Calculated properties

With r²SCAN+rVV10, we obtain for the ligand transfer O* + NbF5 → O-NbF4* + F*, which hands F to a top Mg atom (originally bonded to 5 O) on clean (100) surface of MgO (1.41 nm² surface cell) (remark: not checked against measurements) a reactant adsorption energy before reaction (negative means binding) of -3.21 eV and a reaction energy with the separated reactants as the zero of energy of -0.52 eV.
With HISS, we obtain for amorphous indium gallium oxide (In:Ga = 3:1 in atomic ratio) with interstitial oxygen (site with a peroxide configuration at q = 0, one O bonded to two In (2.20, 2.24 Å), the other to Ga (1.89 Å) and In (2.14 Å), EF at the CBM, referenced to ½O2) (remark: a learned potential made the glass; not checked against measurements, and a related check on crystals missed; a single hole may be bound too weakly; one site in one model) a ΔEf (charge -1) of -0.20 eV.
With r²SCAN+rVV10, we obtain for the etch step *Al + *Cl → AlCl(g) (the Al is an adatom, and takes Cl from the terrace) on NiAl(110), terrace coverage 1.1 Cl/nm² (0.92 nm² surface cell) a net Bader charge on the reacting Cl atom at the saddle point of -0.78 e.
Calculations on the reactant complex of the gas-phase oxidative addition MoCp2 + Si2H6 → Mo(SiH3)2Cp2 (triplet) with ωB97X-D3(BJ) yield a length of the silicon–silicon bond that breaks during the reaction of 2.33 angstrom, a MBO(Si–Si), bond broken by the reaction of 0.94, a molybdenum–silicon distance of the shorter bond formed during the reaction of 4.32 angstrom, a molybdenum–silicon Mayer bond order for the shorter bond formed during the reaction of 0.00, a Mo-Si distance, longer of the reaction's new bonds of 4.35 angstrom and a Mayer bond order of the longer Mo-Si bond formed in the reaction of 0.00.
Calculations on a Li substitutional on Zn (Li_Zn) in IGZO (space group P2/m, no. 10) (cation-ordered structure, lowest-energy configuration for each charge state) with DD-r²SCAN (remark: not checked against measurements) yield a defect relaxation volume for q = 0 of -0.4 Å3.
Calculations on the reaction SiH2Cl2(g) → SiHCl2* + H* (dissociative adsorption; SiHCl2 goes to the P atom and H to the Ge atom) at the two atoms of one dimer (bare Ge and bare P) on clean Ge(001)-2×1 (2.56 nm² cell) with HSE06-D3(BJ)//r²SCAN+rVV10 (remark: r2SCAN+rVV10 missed its lab check on barriers) yield an activation energy from the adsorbed state of 0.43 eV, a backward reaction barrier of 1.49 eV and an overall energy barrier (largest rise from any state to a later one) of 0.43 eV.
Calculations on the Rh-Rh contact between fcc (111) faces with interfacial N at 7.1 at/nm² (sequence given from the bottom, parallel close-packed rows, twinned leads) with r²SCAN + Landauer transport (remark: this method missed its lab check on sharp joins of pure metals; an idealized interface; it has moments that may be an artifact) yield a specific resistance (resistance × area) of 0.581 fΩ m², a ⟨R⟩, average electron reflection probability of 55.8 % and an areal Landauer conductance of 0.9601 ×10¹⁵ S/m².
Calculations on gaseous SnCl3(O2CH)⁺ (doublet, rearranged, cation of: trichloro(formato)tin) with ωB97X-D3(BJ) yield a net Hirshfeld charge on the Sn atom of 0.74 e, a lowest net atomic charge on Cl from Hirshfeld population analysis of -0.02 e, a highest q_Hirshfeld among the Cl atoms of 0.06 e, a Hirshfeld spin density on Sn of 0.01, a lowest Hirshfeld spin population on a single Cl atom of 0.00 and a maximum Hirshfeld atomic spin population for Cl of 0.28.
Calculations on the reaction Ti(N(CH3)2)2Cl2(g) + 6 SiH3Cl(g) → TiSi2(s) + 2 CH3NCH2(g) + 4 SiCl2(g) + 10 H2(g) with r²SCAN+rVV10//rev-vdW-DF2 (remark: this method missed its lab check, putting depositions too far uphill) yield a ΔE_elec of reaction of 9.72 eV, a reaction free energy at 200 °C with each gas at 1 bar of 3.57 eV, a reaction free energy at 300 °C with each gas at 1 bar of 2.47 eV and a reaction free energy at 400 °C with each gas at 1 bar of 1.35 eV.
With PBEsol on r²SCAN geometries, we obtain for an additional molybdenum atom in the amorphous Mo2C matrix (inserted into the largest voids, then relaxed, average over sites) (remark: not checked against measurements; a learned potential made the glass) a formation energy with μ_Mo = E(bulk Mo) of 0.81 eV.
Calculations on the loss of one H atom from adsorbed SiH2CH3 to the Mo(110) surface, leaving SiHCH3* and H* with optB88-vdW//rev-vdW-DF2 (remark: the same calculation in rev-vdW-DF2 missed its lab check) yield an activation barrier relative to the adsorbed reactant of 0.08 eV.
With r²SCAN+rVV10, we obtain for a shorted capacitor of wurtzite Al0.67Sc0.33N (0001) between Mo(110) electrodes (10 cation planes thick, ordered alloy with zigzag chains of the rarer cation, bcc Mo strained to fit the film, abrupt single-domain model, planes counted from the interface that the polarization points away from) (remark: not checked against measurements) an out-of-plane polar cation–anion displacement in cation layer 7 of 0.52 angstrom, an out-of-plane polar cation–anion displacement in cation layer 8 of 0.52 angstrom, an out-of-plane polar cation–anion displacement in cation layer 9 of 0.51 angstrom and an out-of-plane polar cation–anion displacement in cation layer 10 of 0.54 angstrom.
Calculations on the gas-phase reaction MoOF4 + SiH(NH2)3 → MoH(O)F3 + SiF(NH2)3 (second reactant: a molecular model of a hydride on nitride; surface modeled: silicon nitride) with ωB97M-V//ωB97X-D3(BJ) (remark: another of the model's groups binds in the highest saddle, which may lie too low) yield a quantum tunnelling correction factor at 100 °C from the Eckart model for the highest transition state of 1, a quantum tunnelling correction factor at 200 °C from the Eckart model for the highest transition state of 1, a quantum tunnelling correction factor at 300 °C from the Eckart model for the highest transition state of 1 and a quantum tunnelling correction factor at 400 °C from the Eckart model for the highest transition state of 1.
With transition-state theory on r²SCAN+rVV10, we obtain for tetrakis(dimethylamido)hafnium adsorbed on a full inhibitor layer of butylamine (bound by BuNH2 → C4H10N* + ½ H2; 2.5 per nm²), less one molecule per cell, on bare (0001) face of ruthenium (A = 1.57 nm², P = 10 Pa) (remark: not checked against measurements; with estimated vibrations) a base-10 logarithm of the equilibrium fractional coverage of the intact adsorbate at 250 °C, without reactions of -0.5.
With rev-vdW-DF2, we obtain for Co(iPr-amd) adsorbed on Co/Si-terminated CoSi(100) (iPr-amd: N,N'-diisopropylacetamidinate) a d_min(Co–Si), adsorbate Co to surface Si of 2.17 angstrom, a shortest Co(adsorbate)–Co(surface) bond length of 2.51 angstrom, a d_min(N–Co), adsorbate N to surface Co of 1.98 angstrom, a d_min(N–Si), adsorbate N to surface Si of 1.87 angstrom, a largest C-C bond length inside the adsorbate of 1.53 angstrom and an intramolecular Co–N bond length of the adsorbed species of 2.08 angstrom.
With B2GP-PLYP-D3(BJ)//ωB97X-D3(BJ), we obtain for the gas-phase dissociative ionization e⁻ + HfCl3(NHMe) → HfCl2(NHMe)⁺ + Cl + 2 e⁻ (remark: not checked against measurements) a 0 K thermochemical limit for the reaction of 12.22 eV.
Calculations on the gas-phase dissociation Ta(NMe2)5 → Ta(NMe2)4 + NMe2 with PBE0-D3(BJ)//ωB97X-D3(BJ) (remark: not checked against measurements) yield a bond dissociation energy (BDE) at 0 K of 2.71 eV.
With scalar-relativistic Hartree-Fock, we obtain for a neutral As atom interacting with a neutral In atom in vacuum (CM-frame energies, classical scattering off the repulsive wall of the lowest electronic state found) (remark: not checked against measurements) a σm at 100 eV of 4.61 Å², a σm at 300 eV of 2.96 Å², a σm at 1000 eV of 1.66 Å² and a σm at 3000 eV of 0.864 Å².
With rev-vdW-DF2 on r²SCAN+rVV10 geometries, we obtain for one Ne atom on free-standing pristine monolayer 1T-HfS2 (remark: r2SCAN+rVV10 missed its lab check on the few such cases measured; bonds of the sheet break open; may not be converged; partly strain, at r2SCAN+rVV10's lattice constant) a transition-state energy ETS for crossing the membrane, relative to the free gas of 4.06 eV and a permeation barrier from the physisorbed state of 4.10 eV.
With transition-state theory on HSE06-D3(BJ)//r²SCAN+rVV10 (no better than guessing on published processes), we obtain for the initial uptake of Si2H6 with no inhibitor on bare Si0.5Ge0.5(100), with buckled dimers (p(2×2)) versus amorphous SiO2 with 4.1 OH per nm² (under 10 Pa of precursor) (remark: r2SCAN+rVV10 missed its lab check on sticking probabilities; first steps on ideal surfaces, not a film's selectivity; one patch of a glass that a learned potential made; the limits are for a further step that takes 1 s or no time; the slab has a lower form; this approach missed its lab check on selectivity) a lower bound on log10 of the ratio of the uptake rate on bare SiGe to that on SiO2 at 400 °C of 9.6, a lower bound on log10 of the ratio of the uptake rate on bare SiGe to that on SiO2 at 500 °C of 6.9, a lower bound on log10 of the ratio of the uptake rate on bare SiGe to that on SiO2 at 600 °C of 5.4, an upper bound of the log10 uptake rate on bare SiGe relative to SiO2 at 400 °C of 10.7, an upper bound of the log10 uptake rate on bare SiGe relative to SiO2 at 500 °C of 9.3 and an upper bound of the log10 uptake rate on bare SiGe relative to SiO2 at 600 °C of 8.3.
With r²SCAN+rVV10, we obtain for one N2 molecule in Si2N2O with an amorphous structure (within a ring of 5 Si, 4 N and 1 O at a single cell's bottleneck, centred 1.87 Å from the nearest atom of the undeformed glass, tightest contact 2.18 Å from N to O) (remark: a learned potential made the glass; for the intact gas, which may also react with the glass) a hop length of 6.1 angstrom, a maximum net displacement of a glass atom in the jump over the barrier of 0.3 angstrom, a hopping barrier for that one jump from its shallower minimum, using coarser settings of 3.37 eV and an energy barrier for that single jump from its lower-energy side at coarser settings of 4.62 eV.
With GGA-PBEsol, we obtain for perovskite-type CaTiO3 in which yttrium replaces 6 of the calcium atoms and aluminum replaces 6 of the titanium atoms in 8 formula units (single SQS cell, stress σ = 0, SG Pm, pseudocubic setting with a ≤ b ≤ c) (remark: the same calculation in PBEsol on the r2SCAN+rVV10 structure missed its lab check) an ε∞ along a of 4.57, a clamped-ion permittivity along the b axis of 4.61 and an optical dielectric constant along the c axis of 4.52.
With rev-vdW-DF2, we obtain for the reaction H2O* → OH* + H* on Si-terminated CoSi2(111) a length of the breaking O-H bond in the transition state of 1.28 angstrom, a magnitude of the imaginary frequency at the transition state in the rigid-slab approximation of 1228 cm-1, a transition-state net Bader charge of the adsorbate of -0.40 e and a change in forward activation energy on including zero-point energy of -0.18 eV.
Calculations on an unsupported 8-cation-layer (011) slab cleaved from ferroelectric o-Hf0.5Zr0.5O2 (Pca21) (polarization along c, Hf and Zr on alternating planes, (1×2) surface cell of 75 Å² with 1 OH⁻ bound to the positive side and 1 H⁺ to the negative side) with one-shot HSE06 on r²SCAN+rVV10 orbitals and geometries (remark: not checked against measurements; includes the effect of the field from its faces' net charge; rough, as the bare film leaves this phase) yield an energy of reaction of the pristine film with H2O, per charge pair formed on its faces (negative if exothermic) of 0.610 eV.
Calculations on Co(CH2CHCH2)(CO)2(a) → Co(CO)2(a) + CH2CHCH2(a) on the cobalt (0001) surface with RPBE//rev-vdW-DF2 yield an activation barrier relative to the adsorbed reactant of 0.69 eV.
Calculations on the previously adsorbate-free (110) face of rutile-structure TiO2 loaded with 1.7 HBr per square nanometer (1.15 nm² surface cell) with r²SCAN+rVV10 (remark: from a provisional projection; sensitive to the slab's thickness) yield a baseline mean ICOHP per surviving Ti–O back bond, prior to modification, surface Ti that goes on to bond 1 added Br of -4.71 eV and a mean ICOHP of the intact Ti–O back bonds after modification, for surface Ti bonded to 1 added Br of -3.90 eV.
Calculations on polar orthorhombic ZrO2 (space group 29) with cation-site Mg at 3.12% and compensating O vacancies on 1.56% of the O sublattice (ε = -3% (biaxial), (001) film, Zr31MgO63 SQS supercell, uniform P reversal along the tetragonal-mediated path) with r²SCAN+rVV10 (remark: not checked against measurements) yield a ferroelectric switching energy barrier of 36.2 meV per formula unit, an E_reversed − E_initial (dopants fixed in place) of 11.6 meV per formula unit and a switched charge density along c divided by two (Ps) of 58.9 μC/cm².
Calculations on an O atom (bonded to 2 In and 1 Ga; 3.18 Å from the defect) at an O vacancy (charge 0; the missing O was bonded to 3 In; nearest metals In at 1.4 Å, In at 2.1 Å, In at 2.2 Å, In at 3.2 Å and In at 3.6 Å) in amorphous In-Ga-Zn oxide (In:Ga:Zn = 10:1:1) with HSE06 on r²SCAN geometries (remark: such values missed their lab check; a learned potential made the glass) yield a ¹⁷O NMR quadrupolar coupling parameter C_Q of 4.61 MHz.
With r²SCAN, we obtain for wurtzite AlN co-doped with Hf on 2.08% of cation sites and C on 2.08% of anion sites (fully relaxed Al47HfCN47 supercell, one special quasi-random structure) (remark: the same calculation in r2SCAN+rVV10 missed its lab check) an ε∞ perpendicular to c of 4.29 and an ε∞ parallel to c of 4.52.
With r²SCAN+rVV10, we obtain for the 180° domain wall on (10-10) in wurtzite AlP (the zigzag inversion boundary IDB*, at +3% biaxial strain across the polar axis) (remark: not checked against measurements; small changes of the gap are unreliable) a calculated bandgap (of a single domain, on the supercell's k-mesh) of 2.02 eV, a calculated bandgap (with the walls, on the supercell's k-mesh) of 1.93 eV, an E_VBM − E_VBM(single domain) of 0.07 eV and a CBO relative to a single domain of -0.02 eV.
With rev-vdW-DF2, we obtain for an ordered monolayer of the amine C10H6F17N (R-NH2 → RNH2*, R = 1H,1H,2H,2H-perfluorodecyl) on (001) face of bare monoclinic HfO2 (2.53 × 10¹⁴ molecules/cm², 2 per cell) (remark: includes a rearrangement of the surface) a number of gauche defects in the tails of 0 per cell, an average number of bonds formed with the substrate of 1 per molecule and an average adsorbate–substrate bond length d(N–Hf) of 2.33 angstrom.
With r²SCAN + dilute-defect thermodynamics, we obtain for niobium trialuminide (space group I4/mmm, no. 139) (D0_22 structure, 0.2 at.% excess Al) (remark: this method missed its lab check on diffusion in compounds) an in-plane (⟂ c) effective diffusion activation energy at 300 °C, Al vacancy mechanism, including formation and migration terms of 3.75 eV, a Q_eff ⊥ c (300 °C, Al antisite-vacancy pair, formation + migration) of 5.14 eV and a basal-plane apparent activation energy for diffusion by the Al interstitial mechanism at 300 °C, formation plus migration of 4.34 eV.